formula	space group	system	expt.	method	result
WHf4C5	No. 166	-	-	SevenNet-0 (machine-learned potential)	elastic stiffness constant C44 159.3 GPa; polycrystalline Poisson's ratio ν (Hill average) 0.303; longitudinal wave velocity of the polycrystalline aggregate 5.731 km/s; shear sound speed (polycrystalline) 3.049 km/s; Θ_D (elastic) 442.2 K
rhombohedral graphite (carbon)	-	initially C2/m	C (diamond, Fd-3m): Poisson's ratio 0.07 (indenter)	DFT (LDA)	elastic stiffness constant C44 6.16 GPa; E − E(R-3m, form 1) 0.000 meV/atom; polycrystalline Poisson's ratio ν (Hill average) 0.212
RuPtCo4Si6	No. 121	-	-	PET-OMat-S (machine-learned potential)	elastic stiffness constant C44 34.31 GPa
Sr2RuNbO6	P4/mmm	-	-	MACE-MPA-0 (machine-learned potential)	elastic stiffness constant C44 55.48 GPa